Simulation summary

## ZnCrF₆ (R3̄), +2.4% uniaxial strain along [0001], other dimensions held
HSE06 hybrid DFT results
net moment: 0.2 μB/atom

## La₄Y₂O₉ (P3̄m1)
r2SCAN meta-GGA results
mean electron mass: 1.17 m_e

## La₄Sc (R3̄m), at 1 GPa
DFT (PBEsol) results
volume: 31 Å³/atom

## ordered Cs₁.₅Rb₀.₅N₃Br (P4)
r2SCAN meta-GGA results
lowest optical phonon at the zone centre (negative if imaginary): 41.65 cm⁻¹
mean electronic relative permittivity: 2.672
long-wavelength refractive index (mean over directions): 1.635
birefringence (extraordinary less ordinary index): -0.099